According to r2SCAN meta-GGA, KVO2(SeO4)·H2O (No. 14) has a distance between the nearest hydrogen and oxygen atoms of 0.97 Å, a distance between the nearest selenium and oxygen atoms of 1.62 Å, a distance between the nearest vanadium and oxygen atoms of 1.62 Å and a distance between the nearest potassium and oxygen atoms of 2.75 Å.

According to r2SCAN meta-GGA, La2MgIr2Al (No. 72) has a distance between the nearest iridium and aluminum atoms of 2.62 Å, a distance between the nearest magnesium and iridium atoms of 2.75 Å and a distance between the nearest lanthanum and iridium atoms of 2.97 Å.

According to r2SCAN meta-GGA, La2ZnScSe5 (No. 36) has a distance between the nearest zinc and selenium atoms of 2.39 Å, a distance between the nearest scandium and selenium atoms of 2.71 Å and a distance between the nearest lanthanum and selenium atoms of 3.05 Å.

At the r2SCAN meta-GGA level, Rb2NaHgF6 (No. 87) shows a distance between the nearest mercury and fluorine atoms of 2.09 Å, a distance between the nearest sodium and fluorine atoms of 2.23 Å and a distance between the nearest rubidium and fluorine atoms of 2.95 Å.

At the r2SCAN meta-GGA level, CaSc2Ni2 (P4/mbm) shows a distance between the nearest scandium and nickel atoms of 2.68 Å and a distance between the nearest calcium and nickel atoms of 2.97 Å.

At the r2SCAN meta-GGA level, IrAgGa4 (No. 65) shows a first-neighbor distance r(Ga–Ga) of 2.46 Å, a distance between the nearest iridium and gallium atoms of 2.58 Å and a distance between the nearest silver and gallium atoms of 2.78 Å.

According to r2SCAN meta-GGA, FeCo7 (No. 123) has a first-neighbor distance r(Co–Co) of 2.42 Å and a distance between the nearest iron and cobalt atoms of 2.44 Å.

According to r2SCAN meta-GGA, Dy3CoAlS7 (P63) has a distance between the nearest aluminum and sulfur atoms of 2.23 Å, a distance between the nearest cobalt and sulfur atoms of 2.43 Å and a distance between the nearest dysprosium and sulfur atoms of 2.74 Å.

According to r²SCAN+U, Li4MnCr3(PO4)4 (No. 6) has a distance between the nearest phosphorus and oxygen atoms of 1.53 Å, a distance between the nearest chromium and oxygen atoms of 2.02 Å, a distance between the nearest lithium and oxygen atoms of 2.10 Å and a distance between the nearest manganese and oxygen atoms of 2.11 Å.

According to r2SCAN meta-GGA, Na3Mg2US6 (No. 12) has a distance between the nearest uranium and sulfur atoms of 2.63 Å, a distance between the nearest magnesium and sulfur atoms of 2.64 Å and a distance between the nearest sodium and sulfur atoms of 2.87 Å.

According to r2SCAN meta-GGA, BaSr6Ca5 (No. 12) has a distance between the nearest strontium and calcium atoms of 4.11 Å, a first-neighbor distance r(Ca–Ca) of 4.17 Å and a distance between the nearest barium and calcium atoms of 4.18 Å.

At the r2SCAN meta-GGA level, TiCuGeSi (P4/nmm) shows a distance between the nearest copper and silicon atoms of 2.39 Å, a first-neighbor distance r(Ge–Ge) of 2.57 Å and a distance between the nearest titanium and silicon atoms of 2.67 Å.

At the r²SCAN+rVV10 level, Cs3Rb2H5 (No. 12) shows a distance between the nearest cesium and hydrogen atoms of 2.81 Å and a distance between the nearest rubidium and hydrogen atoms of 3.08 Å.

At the r²SCAN+rVV10 level, Ba2HI2Cl (No. 115) shows a distance between the nearest barium and chlorine atoms of 2.98 Å, a distance between the nearest barium and hydrogen atoms of 2.98 Å and a distance between the nearest barium and iodine atoms of 3.64 Å.

According to r2SCAN meta-GGA, FrAm2Ta3O10 (No. 123) has a distance between the nearest tantalum and oxygen atoms of 1.77 Å, a distance between the nearest americium and oxygen atoms of 2.59 Å and a distance between the nearest francium and oxygen atoms of 3.26 Å.

At the r²SCAN+rVV10 level, FrAgCu2Cl4 (I222) shows a distance between the nearest copper and chlorine atoms of 2.12 Å, a distance between the nearest silver and chlorine atoms of 2.60 Å and a distance between the nearest francium and chlorine atoms of 3.51 Å.

At the r2SCAN meta-GGA level, Mg2PtCu3 (No. 166) shows a first-neighbor distance r(Cu–Cu) of 2.43 Å, a distance between the nearest platinum and copper atoms of 2.57 Å and a distance between the nearest magnesium and platinum atoms of 2.85 Å.

At the r²SCAN+rVV10 level, La2BeSb4 (No. 115) shows a distance between the nearest beryllium and antimony atoms of 2.53 Å, a first-neighbor distance r(Sb–Sb) of 3.08 Å and a distance between the nearest lanthanum and beryllium atoms of 3.24 Å.

At the r2SCAN meta-GGA level, Sr3Zn3Bi (No. 176) shows a first-neighbor distance r(Zn–Zn) of 2.63 Å, a distance between the nearest strontium and zinc atoms of 3.26 Å and a distance between the nearest strontium and bismuth atoms of 3.42 Å.

According to r2SCAN meta-GGA, IrSbTe (No. 29) has a distance between the nearest iridium and antimony atoms of 2.65 Å and a distance between the nearest iridium and tellurium atoms of 2.69 Å.

At the r2SCAN meta-GGA level, NbRuPtGa (No. 119) shows a distance between the nearest niobium and platinum atoms of 2.75 Å, a distance between the nearest niobium and ruthenium atoms of 2.75 Å and a distance between the nearest ruthenium and gallium atoms of 2.75 Å.

At the r²SCAN+rVV10 level, C12H18Cl4N4Zn (No. 2) shows a distance between the nearest nitrogen and hydrogen atoms of 1.01 Å, a distance between the nearest hydrogen and carbon atoms of 1.08 Å, a distance between the nearest nitrogen and carbon atoms of 1.34 Å, a distance between the nearest hydrogen and chlorine atoms of 2.12 Å and a distance between the nearest zinc and chlorine atoms of 2.25 Å.

At the r2SCAN meta-GGA level, PuPtIn (No. 189) shows a distance between the nearest platinum and indium atoms of 2.78 Å and a distance between the nearest plutonium and platinum atoms of 3.05 Å.

According to r2SCAN meta-GGA, Cu2MnSnSe3S (No. 8) has a distance between the nearest copper and sulfur atoms of 2.27 Å, a distance between the nearest manganese and sulfur atoms of 2.41 Å, a distance between the nearest copper and selenium atoms of 2.42 Å and a distance between the nearest tin and sulfur atoms of 2.48 Å.

At the r2SCAN meta-GGA level, BaInGa (No. 129) shows a distance between the nearest indium and gallium atoms of 2.95 Å and a distance between the nearest barium and gallium atoms of 3.48 Å.

According to r2SCAN meta-GGA, KBH4 (No. 166) has a distance between the nearest boron and hydrogen atoms of 1.22 Å and a distance between the nearest potassium and hydrogen atoms of 2.74 Å.

According to r²SCAN+U, CrSnO4 (No. 119) has a distance between the nearest chromium and oxygen atoms of 1.93 Å and a distance between the nearest tin and oxygen atoms of 1.99 Å.

According to r2SCAN meta-GGA, Sc3ZnC (No. 221) has a distance between the nearest scandium and carbon atoms of 2.25 Å and a distance between the nearest scandium and zinc atoms of 3.18 Å.

According to r2SCAN meta-GGA, Y2NiPt3In2 (No. 156) has a distance between the nearest nickel and indium atoms of 2.69 Å, a distance between the nearest platinum and indium atoms of 2.73 Å, a distance between the nearest nickel and platinum atoms of 2.76 Å, a distance between the nearest yttrium and platinum atoms of 2.92 Å and a distance between the nearest yttrium and nickel atoms of 2.94 Å.

At the r²SCAN+rVV10 level, La3CoTe (P63/m) shows a first-neighbor distance r(Co–Co) of 2.31 Å, a distance between the nearest lanthanum and cobalt atoms of 2.74 Å and a distance between the nearest lanthanum and tellurium atoms of 3.36 Å.

According to r²SCAN+rVV10, Tl3Y3HfTe8 (R-3m) has a distance between the nearest hafnium and tellurium atoms of 2.93 Å, a distance between the nearest yttrium and tellurium atoms of 3.06 Å and a distance between the nearest thallium and tellurium atoms of 3.40 Å.

According to r2SCAN meta-GGA, LaPt3Al6 (No. 11) has a distance between the nearest platinum and aluminum atoms of 2.46 Å and a distance between the nearest lanthanum and aluminum atoms of 3.14 Å.